Simulation summary

## breaking of the Si-N bond of the SiN_x model cluster Si(NHSiH3)2F-NHSiH3 by the H3PO4/H3O⁺ pair in water, associative route in 1 M pre-associated etchant with 3 extra explicit solvent waters
PBE0-D3(BJ)/SMD//B3LYP-D4 results
remark: this method missed its lab check; the change with temperature is unreliable; ωB97M-V's Si-N barriers are far below those from measured etch rates
log10 of the Eyring rate per bond in s⁻¹ (80 °C, 1 mol/L of preassociated etchant): 8.1
log10 of the Eyring rate per bond in s⁻¹ (160 °C, 1 mol/L of preassociated etchant): 7.2